{"formula": "TiTeSe4", "sg": "C2/m", "xc": "r2SCAN+rVV10", "volume [Å³/atom]": 25.2}
{"formula": "WNi2Pt6", "sg": "C2/m", "xc": "r²SCAN", "unscreened plasma energy of free electrons [eV]": 3.54, "least unscreened plasma energy over polarisations [eV]": 3.20, "plasmonic quality −ε1/ε2 at 633 nm": 0.34, "sunlight absorbed by an opaque piece [%]": 29, "daylight through a 10 nm film [%]": 12, "width of hyperbolic range [eV]": 0.00}
{"formula": "CrTi3S6", "sg": "P-31c", "xc": "r²SCAN", "bulk over shear modulus": 1.19, "longitudinal sound speed [km/s]": 6.14, "transverse sound speed [km/s]": 3.87, "mean sound speed [km/s]": 4.26, "Debye temperature [K]": 486, "minimum lattice thermal conductivity [W/(m K)]": 1.1}
{"formula": "Na3Tl2I5", "sg": "R-3m", "xc": "HSE06", "calculated least direct gap [eV]": 3.60, "calculated band gap with spin-orbit coupling [eV]": 3.15, "calculated least direct gap with spin-orbit coupling [eV]": 3.26}
{"formula": "Ta5W4Mo", "sg": "P4/mmm", "xc": "r²SCAN", "absorption of a small sphere in water (400 to 700 nm) [μm²/μm³]": 14, "absorption of a small sphere in water (700 to 1350 nm) [μm²/μm³]": 4.5}
{"formula": "C14H10CuN4O6S2", "sg": "P-1", "xc": "r2SCAN+rVV10", "mean Bader basin volume (Cu) [Å³]": 10.2, "mean Bader basin volume (C) [Å³]": 9.4, "mean Bader basin volume (O) [Å³]": 16.1, "mean Bader basin volume (N) [Å³]": 13.7, "mean Bader basin volume (H) [Å³]": 4.8, "mean Bader basin volume (S) [Å³]": 21.9}
{"formula": "CsPa2O6", "sg": "Fd-3m", "xc": "r²SCAN", "formation energy [eV/atom]": -3.21}
{"formula": "Ag3PuF8", "sg": "C2/m", "xc": "r2SCAN+U", "magnetisation [T]": 0.20, "spin polarisation at Fermi level [%]": 100}
{"formula": "C6H3N5", "sg": "P21/c", "xc": "r2SCAN+rVV10", "calculated least direct gap [eV]": 3.16}
{"formula": "MgNi4Zn", "sg": "F-43m", "xc": "r²SCAN", "net magnetic moment [μB/atom]": 0.00}
{"formula": "ScAuAl", "sg": "Pnma", "xc": "r²SCAN", "calculated band gap with spin-orbit coupling [eV]": 0.00}
{"formula": "CoNi2Rh", "sg": "Ama2", "xc": "r²SCAN", "electrons per atom (filled shells, Co 3d)": 7.7, "band centre from the Fermi level (filled shells, Co 3d) [eV]": -2.98, "electrons per atom (filled shells, Ni 3d)": 8.8, "band centre from the Fermi level (filled shells, Ni 3d) [eV]": -2.40, "electrons per atom (filled shells, Rh 4d)": 8.4, "band centre from the Fermi level (filled shells, Rh 4d) [eV]": -3.28}